Computed values

Crystal	Symmetry	System	Theory	Result
hexagonal AsBaLi	P-6m2	Mg incorporated on the Li sublattice	r²SCAN+rVV10 with HSE06 band edges	FWHM at 300 K of the luminescence from hole capture by a centre of charge 0 0.35 eV
TaRhS4	Pmn21	-	HSE06	computed bandgap in the monolayer limit 1.11 eV